Ta2W2Se7Te (space group Pm), Sc_Ta (next to 5 Se and 1 Te), sublattice concentration 1/4 by DFT (LDA) (remark: doubtful: it includes the strain energy of another functional's geometry) -> substitutional energy -0.52 eV